DFT results

rev-vdW-DF2 predicts that C2H4 adsorbed on Ir(111) precovered with 3.9 CH3C per nm² (1.03 nm² cell) has a shortest C-Ir distance (adsorbate C, surface Ir) of 2.14 Å, a d(C–H) in the adsorbate of 1.10 Å and a d_C–C of the adsorbed species of 1.50 Å.
rev-vdW-DF2 predicts that CHNC adsorbed on Si-terminated IrSi(011) (axes b < a < c) has a shortest C-Ir distance (adsorbate C, surface Ir) of 1.97 Å, a shortest C-Si distance (adsorbate C, surface Si) of 1.89 Å, a longest C-N bond length in the adsorbate of 1.32 Å and a d(C–H) in the adsorbate of 1.10 Å.
rev-vdW-DF2 predicts that cyclo-C(CCH$_2$)CHCHCHCH/IrAl(110) (Al/Ir termination) has a shortest C-Ir distance (adsorbate C, surface Ir) of 2.15 Å, a shortest C-Al distance (adsorbate C, surface Al) of 2.15 Å and a maximum C–C bond distance in the adsorbate of 1.50 Å.